DFT results

* In-Ga-O in the amorphous phase (In:Ga at. ratio 1:1), Ga atom (bonded to 3 O and 1 H; to 4 O without the defect; 1.72 Å from the defect) at an O vacancy holding two H (charge +2; as one H on metal and a hydroxyl; the missing O was bonded to 1 In and 2 Ga; nearest metals Ga at 1.8 Å, Ga at 1.9 Å, In at 2.4 Å, Ga at 3.4 Å and In at 3.8 Å): DFT (r2SCAN) (remark: such values missed their lab check; a learned potential made the glass) NQCC C_Q for Ga-71 -29.9 MHz, quadrupolar asymmetry parameter ηQ 0.63